[binary-encounter-Bethe (BEB) theory on Hartree-Fock orbitals with an ωB97M-V threshold] gaseous SnH2Br, name: bromodihydridotin (remark: not checked against measurements): Maxwell-averaged electron ionisation rate coefficient ⟨σv⟩ at Te = 2 eV = 4.3e-16 m³/s, Maxwell-averaged electron ionisation rate coefficient ⟨σv⟩ at Te = 3 eV = 3.1e-15 m³/s, Maxwell-averaged electron ionisation rate coefficient ⟨σv⟩ at Te = 5 eV = 1.8e-14 m³/s, Maxwell-averaged electron ionisation rate coefficient ⟨σv⟩ at Te = 10 eV = 7.9e-14 m³/s
[ωB97M-V//r2SCAN+rVV10] a-SiO2 with an OH site density of 4.1 sites/nm², reaction O-H* + Hf(OtBu)4 → O-Hf(OtBu)3* + tBuOH (Hf(OtBu)4 = tetrakis(tert-butoxo)hafnium) at a full inhibitor layer of (dimethylamino)trimethylsilane (bound by SiMe3(NMe2) + H* → SiC3H9* + C2H7N; 2.8 per nm²), 1.45 nm² supercell (remark: not checked against measurements; from a constrained structure, not a true saddle; one patch of a glass that a learned potential made; the slab has a lower form): TS energy relative to separated reactants = 0.84 eV, barrier height measured from the adsorbed state = 1.78 eV
[r²SCAN] amorphous In-Ga-Zn-O (In:Ga:Zn = 1:3:6), In atom (bonded to 5 O; to 6 O without the defect; 2.12 Å from the defect) at an O vacancy (charge +2; the missing O was bonded to 1 In and 2 Zn; nearest metals In at 2.1 Å, Zn at 2.3 Å, Zn at 3.0 Å, Ga at 3.3 Å and Zn at 3.4 Å) (remark: such values missed their lab check, which had only other elements; a learned potential made the glass): QCC C_Q for In-115 = -354 MHz, quadrupolar asymmetry = 0.48
[B2GP-PLYP-D3(BJ)//ωB97X-D3(BJ)] gaseous N2H, name: diazenyl radical (remark: not checked against measurements; the neutral has a lower form): vertical IE = 9.27 eV, AEA to a weakly bound anionic complex of fragments = 0.95 eV
[RPBE//r2SCAN+rVV10] clean (100) surface of TiN, reaction MoOF4 → MoOF3* + F*, 1.16 nm² supercell (remark: not checked against measurements): reaction energy from the separated reactants to the adsorbed products = -3.05 eV
[rev-vdW-DF2//r2SCAN+rVV10] bare Ru(0001) slab, reaction C3H7ClSi* → C3H7* + ClSi* at a full inhibitor layer of trichloro(propyl)silane (bound by Si(nPr)Cl3 → SiC3H7Cl* + 2 Cl*; 1.3 per nm²), 1.57 nm² supercell (remark: r2SCAN+rVV10 missed its lab check on layers' densities and losses; the products may lie far above their lowest places): energy of reaction to the adsorbed products = 0.27 eV
[ωB97M-V/SMD//B3LYP-D4 with no outer waters] aqueous [ZrF3(OH)2(H2O)]⁻, octahedral, singlet: minimum Zr–F Wiberg bond order = 0.57, greatest Wiberg index W(Zr–F) = 0.60, minimum Zr–OH Wiberg bond order = 0.74, maximum zirconium–hydroxide bond order (Wiberg) = 0.82, Wiberg bond index for Zr–O(aqua) = 0.25
[CCSD(T)//ωB97X-D3(BJ)] gas-phase DEA pathway of RhF(NH2) with RhF⁻ as the ionic fragment and NH2 as the neutral fragment (remark: not checked against measurements; a ground state's spin is unsure): thermochemical threshold at 0 K = 1.52 eV
[PBE0-D3(BJ) on r2SCAN+rVV10 geometries] TiO2 in the amorphous state, reaction Ti-O + NH3 → Ti-NH2 + H-O of one molecule with one Ti-O bond, arithmetic mean across 3 typical bonds (remark: the same calculation in r2SCAN+rVV10 missed its lab check on reaction energies; a learned potential made the glass; the search is unsure in glasses with a metal; at some sites the attacked bond doesn't fully break): E(product) − E(empty glass) − E(free molecule) = 1.25 eV
[rev-vdW-DF2] MoCl* + * → Mo* + Cl* on Mo(321), with * a surface site (remark: this method missed its lab check): ETS − EIS, with the adsorbed reactant as initial state = 0.25 eV
[LAK on r2SCAN geometries] low-density amorphous InGaZnO4 (5.53 g/cm³), O atom (bonded to 1 In, 1 Ga and 1 Zn; 3.77 Å from the defect) at an O vacancy (charge +2; the missing O was bonded to 3 In and 1 Ga; nearest metals Ga at 2.1 Å, In at 2.4 Å, In at 2.4 Å, In at 2.6 Å and In at 3.1 Å) (remark: such values missed their lab check; a learned potential made the glass): electric quadrupole coupling constant C_Q of the O-17 nucleus = 5.11 MHz
[r2SCAN-D4//ωB97X-D3(BJ)] gas-phase dissociative electron attachment e⁻ + B(NMe2)2 → B(NMe2) + NMe2⁻ (remark: not checked against measurements): thermochemical threshold at 0 K = 3.02 eV
[PBE0-D3(BJ)//ωB97X-D3(BJ)] gaseous AlH3(C2H4), name: (ethylene)trihydridoaluminium (remark: not checked against measurements): vertical IE = 10.21 eV, adiabatic ionisation energy to the rearranged cation = 7.40 eV, electron affinity (adiabatic) = 0.85 eV, vertical detachment energy (VDE) of the anion = 2.13 eV
[r2SCAN+rVV10//rev-vdW-DF2] reaction Mo((CH3)3CN)2(N(CH3)2)* → Mo((CH3)3CN)2* + N(CH3)2* on Si-terminated hexagonal MoSi2(10-11) (remark: the same calculation in rev-vdW-DF2 missed its lab check): ETS − EIS, with the adsorbed reactant as initial state = 0.49 eV
[scalar-relativistic ωB97M-V] isolated V⁰–Ga⁰ atom pair, unrestricted formalism, lowest electronic state obtained (remark: unlike r2SCAN's): net number of unpaired spins at a separation of 1.6 Å = 2, net number of unpaired spins at a separation of 2.2 Å = 4
[ωB97M-V without VV10//ωB97X-D3(BJ)] gaseous Ta(OMe)3, name: trimethoxotantalum: electric dipole moment = 0.04 D
[r2SCAN+rVV10] hexafluoroacetylacetone (enol) adsorbed on Si(100)-(2×1), with one H on each dimer atom, non-dissociative adsorption, θ = 0.85 nm⁻² (remark: not checked against measurements; at best metastable, as a reacted form is lower in r2SCAN+rVV10): adsorbate binding energy Eb (more negative = stronger binding) = -0.38 eV
[one-shot HSE06 on r2SCAN+rVV10 orbitals and geometries] a free-standing (-101) film of 8 cation layers cut from monoclinic (P21/c) ZrO2, with 5 H2O taken up on each face per 35 Å² cell (remark: not checked against measurements; some molecules are loosely bound and turn easily; sensitive to the arrangement of H; the k-mesh can miss a band edge): electron affinity from the bulk CBM, averaged over both surfaces = 1.66 eV
[PBEsol on HSE06 geometries] w-aluminum nitride, Ge substitutional on N, charge +2, spin 3/2, about C3v symmetry, nucleus: Al with 4 N at 1.85 to 1.94 Å and 1 Al at 2.61 Å, 4.63 Å from the atom with the most spin, mean of 3 alike (remark: the sign means little, as η is near 1): e²qQ/h of ²⁷Al = -7.58 MHz
[HSE06 on r2SCAN+rVV10 geometries] wurtzite AlN with In on 33.3% of the cation sites, (0001) film at +1% biaxial strain, one quasi-random Al32In16N48 cell, lowest unconstrained path found for polarization reversal in 48 formula units (remark: not checked against measurements): ferroelectric switching energy barrier = 82.2 meV per formula unit
[rev-vdW-DF2] SiClF adsorbed on the Si-terminated CoSi2(111) surface (remark: this method missed its lab check): E_f (vs. HF(g), SiH4(g), HCl(g), H2(g)) = -2.76 eV
[r2SCAN+rVV10] magnesium-doped ZnO, hexagonal BN-like polymorph with planarity enforced, 16.7% cation-site doping, Zn40Mg8O48 SQS supercell, one configuration, coherent with wurtzite (0001) at -1% biaxial strain: V per cation = 21.05 Å³, ratio of the c to the a lattice parameter = 1.484, σ∥ (mean in-plane stress, tensile positive) = -21.9 GPa
[PBEsol on r2SCAN+rVV10 geometries] substitutional Al on the Hf site with a paired O vacancy at the 180° domain boundary on the (110) plane in polar Pca2₁ Hf0.5Zr0.5O2, opposite tetragonal pattern in the two domains, no polar-layer offset, cation species alternating plane by plane along [001], defect complex of charge +1 at fractional coordinates (0, 0, 0) and (0.25, -0.25, -0.25) of the nonpolar parent phase, 3-fold oxygen site, one complex per 74 Å² of wall (remark: not checked against measurements; uncorrected for its images' field, which can attract the wall; the defect changes its form as the wall passes): absolute energy difference between the two domains = 0.587 eV
[HSE06-D3//r2SCAN+rVV10] Mo(CO)6 adsorbed on β-Si3N4(0001) carrying 6.0 F atoms and 6.0 NH groups per square nanometre, non-dissociative adsorption, θ = 0.67 nm⁻² (remark: not checked against measurements): adsorbate binding energy Eb (more negative = stronger binding) = -0.58 eV